When H substituting for N (site 1 of 3) in Ta2W3C2N3 (space group P3m1) (16.7% H) is calculated with PBEsol, the mean dopant–neighbour distance over the 6 closest atoms is 2.143 angstrom and the relative change in mean atomic volume is -0.340 %. When an arsenic dopant on a nitrogen site (As_N) in anti-ReO3 copper(I) nitride (1 in 8) is calculated with PBEsol, the mean dopant–neighbour distance over the 6 closest atoms is 2.387 angstrom and the relative change in mean atomic volume is 0.605 %. We ran PBEsol on a bismuth dopant on a nickel site (Bi_Ni) in perovskite potassium nickel trifluoride (space group Pm-3m) (1 in 6) and found that its mean dopant–neighbour distance over the 6 closest atoms is 2.248 angstrom and its relative change in mean atomic volume is 8.948 %. We ran PBE on Pb substituting for Hf (site 2 of 3) in Hf5Zr2N7 (space group R-3m) (20% Pb) and found that its mean dopant–neighbour distance over the 6 closest atoms is 3.121 angstrom and its relative change in mean atomic volume is 13.83 %.